First-principles data

Ba8Sb (space group I4/mmm, #139); DFT (r2SCAN); volume 57 Å³ per atom
Zr6MgN (space group P-1, #2); DFT (r2SCAN); resistivity times mean free path along worst axis 36.1 ×10⁻¹⁶ Ω m²
GaCd2AgS4 (space group I-42m, #121); DFT (r2SCAN); mean electron effective mass 0.18 electron masses
Mg2CsP3O10 (space group Pbcn, #60); DFT (r2SCAN); quadrupole coupling size (Mg) 5.23 MHz; highest NQR line (Mg) 1.55 MHz
C12H14Br2CuN2 (space group P21/c, #14); r²SCAN+rVV10; electrons per atom (filled shells, C 2p) 2.9; band centre from the valence band top (filled shells, C 2p) -5.42 eV; electrons per atom (filled shells, Br 4p) 5.6; band centre from the valence band top (filled shells, Br 4p) -1.43 eV
KFeMo2O8 (space group C2/c); r²SCAN+U; volume 17 Å³ per atom
PaScSr2O6 (space group P21/c, #14); DFT (r2SCAN); energy above hull 0.0 meV/atom; cohesive energy 6.75 eV/atom; density 6.24 g/cm³; formation energy with spin-orbit coupling -3.659 eV/atom
MnCs2Te3 (space group Cmcm, #63); r²SCAN+rVV10; states at Fermi level with spin-orbit coupling 0.51 per eV per atom